Calculated properties

## ordered CdTe0.5S0.5 [P3m1]
r²SCAN+rVV10 and r²SCAN results
remark: signs depend on the cell's orientation
piezoelectric matrix element e15 (stress-charge form): 0.12 C m⁻²
piezoelectric matrix element e22 (stress-charge form): -0.12 C m⁻²
piezoelectric matrix element e31 (stress-charge form): 0.10 C m⁻²
piezoelectric matrix element e33 (stress-charge form): -0.38 C m⁻²

## ordered Mg0.5Cd0.5S [I-42d]
r²SCAN results
remark: signs depend on the cell's orientation
piezoelectric matrix element e14 (stress-charge form): 0.31 C m⁻²
piezoelectric matrix element e36 (stress-charge form): 0.29 C m⁻²

## Ag2CdSnSeS3 [Cm]
r²SCAN+rVV10 and r²SCAN results
remark: signs depend on the cell's orientation
piezoelectric matrix element e31 (stress-charge form): 0.28 C m⁻²
piezoelectric matrix element e32 (stress-charge form): -0.31 C m⁻²
piezoelectric matrix element e33 (stress-charge form): -0.02 C m⁻²
piezoelectric matrix element e35 (stress-charge form): 0.01 C m⁻²

## MnGeN2 [Pna21]
r²SCAN and HSE06 results
remark: signs depend on the cell's orientation
piezoelectric matrix element e15 (stress-charge form): -0.30 C m⁻²
piezoelectric matrix element e24 (stress-charge form): -0.16 C m⁻²
piezoelectric matrix element e31 (stress-charge form): -0.34 C m⁻²
piezoelectric matrix element e32 (stress-charge form): -0.48 C m⁻²
piezoelectric matrix element e33 (stress-charge form): 0.60 C m⁻²

## BaBS3 [P1]
r²SCAN+rVV10 and r²SCAN results
remark: signs depend on the cell's orientation
piezoelectric matrix element e21 (stress-charge form): 0.04 C m⁻²
piezoelectric matrix element e22 (stress-charge form): -0.04 C m⁻²
piezoelectric matrix element e23 (stress-charge form): -0.01 C m⁻²
piezoelectric matrix element e24 (stress-charge form): 0.07 C m⁻²
piezoelectric matrix element e25 (stress-charge form): -0.36 C m⁻²
piezoelectric matrix element e26 (stress-charge form): -0.02 C m⁻²

## Cu4MnSi2S7 [C2]
r²SCAN and PBEsol+U results
remark: signs depend on the cell's orientation
piezoelectric matrix element e34 (stress-charge form): -0.10 C m⁻²
piezoelectric matrix element e36 (stress-charge form): -0.05 C m⁻²

## MgGeSb2 [I-42d]
r²SCAN+rVV10 and r²SCAN results
remark: signs depend on the cell's orientation
piezoelectric matrix element e14 (stress-charge form): 0.05 C m⁻²
piezoelectric matrix element e36 (stress-charge form): -0.02 C m⁻²

## MnSc2VO6 [P1]
r²SCAN+U and HSE06 results
remark: signs depend on the cell's orientation
piezoelectric matrix element e21 (stress-charge form): -0.17 C m⁻²
piezoelectric matrix element e22 (stress-charge form): 0.13 C m⁻²
piezoelectric matrix element e23 (stress-charge form): -0.09 C m⁻²
piezoelectric matrix element e24 (stress-charge form): 0.23 C m⁻²
piezoelectric matrix element e25 (stress-charge form): -0.11 C m⁻²
piezoelectric matrix element e26 (stress-charge form): 0.18 C m⁻²

## Li2CdGeS4 [Pmn21]
r²SCAN results
remark: signs depend on the cell's orientation
piezoelectric matrix element e15 (stress-charge form): -0.16 C m⁻²
piezoelectric matrix element e24 (stress-charge form): -0.14 C m⁻²
piezoelectric matrix element e31 (stress-charge form): -0.15 C m⁻²
piezoelectric matrix element e32 (stress-charge form): -0.21 C m⁻²
piezoelectric matrix element e33 (stress-charge form): 0.32 C m⁻²

## ZnO [P3m1]
r²SCAN results
remark: signs depend on the cell's orientation
piezoelectric matrix element e15 (stress-charge form): -0.50 C m⁻²
piezoelectric matrix element e22 (stress-charge form): 0.00 C m⁻²
piezoelectric matrix element e31 (stress-charge form): -0.59 C m⁻²
piezoelectric matrix element e33 (stress-charge form): 1.17 C m⁻²

## Sr3SnSe4 [Pmm2]
r²SCAN+rVV10 and r²SCAN results
remark: signs depend on the cell's orientation
piezoelectric matrix element e15 (stress-charge form): 1.01 C m⁻²
piezoelectric matrix element e24 (stress-charge form): -0.04 C m⁻²
piezoelectric matrix element e31 (stress-charge form): 0.11 C m⁻²
piezoelectric matrix element e32 (stress-charge form): 0.11 C m⁻²
piezoelectric matrix element e33 (stress-charge form): 0.57 C m⁻²

## CuCo4AlSe8 [F-43m]
r²SCAN results
remark: signs depend on the cell's orientation
piezoelectric matrix element e14 (stress-charge form): 0.08 C m⁻²

## Sr2Ag2SeSF2 [P4mm]
r²SCAN results
remark: signs depend on the cell's orientation
piezoelectric matrix element e15 (stress-charge form): 0.09 C m⁻²
piezoelectric matrix element e31 (stress-charge form): 0.04 C m⁻²
piezoelectric matrix element e33 (stress-charge form): 0.01 C m⁻²

## Y3Bi5O12 [I-43m]
r²SCAN results
remark: signs depend on the cell's orientation
piezoelectric matrix element e14 (stress-charge form): 0.23 C m⁻²

## BaTmFe4O7 [P21]
r²SCAN+U and HSE06 results
remark: signs depend on the cell's orientation
piezoelectric matrix element e14 (stress-charge form): -0.26 C m⁻²
piezoelectric matrix element e16 (stress-charge form): 0.62 C m⁻²
piezoelectric matrix element e21 (stress-charge form): 0.49 C m⁻²
piezoelectric matrix element e22 (stress-charge form): 0.04 C m⁻²
piezoelectric matrix element e23 (stress-charge form): -0.49 C m⁻²
piezoelectric matrix element e25 (stress-charge form): -0.45 C m⁻²

## SnV4S8 [F-43m]
r²SCAN+U and PBEsol+U results
remark: signs depend on the cell's orientation
piezoelectric matrix element e34 (stress-charge form): -0.04 C m⁻²
piezoelectric matrix element e36 (stress-charge form): 0.09 C m⁻²